[DFT-HSE06] alpha-quartz silicon(IV) oxide [P3221, #154], iron on the silicon site (Fe(Si)), charge +1, spin 3/2, about C2 symmetry, nucleus: O with 1 Fe at 1.69 Å and 1 Si at 1.69 Å, 1.69 Å from the atom with the most spin, mean of 2 alike: ¹⁷O principal hyperfine coupling constant (smallest in magnitude) = 6.70 MHz, intermediate-magnitude principal value of the ¹⁷O hyperfine tensor = -20.9 MHz, largest-magnitude principal value of the ¹⁷O hyperfine tensor = -25.5 MHz, core spin-polarisation contribution to A_iso(¹⁷O) = 1.18 MHz
[DFT-HSE06] monoclinic HfO2 [P21/c], Ru on Hf's site, charge +1, spin 3/2, about C1 symmetry, nucleus: O with 1 Ru at 2.06 Å and 3 Hf at 2.20 to 2.43 Å, 2.06 Å from the atom with the most spin: ¹⁷O principal hyperfine coupling constant (smallest in magnitude) = 2.31 MHz, intermediate-magnitude principal value of the ¹⁷O hyperfine tensor = -6.04 MHz, largest-magnitude principal value of the ¹⁷O hyperfine tensor = -8.32 MHz, core spin-polarisation contribution to A_iso(¹⁷O) = 3.72 MHz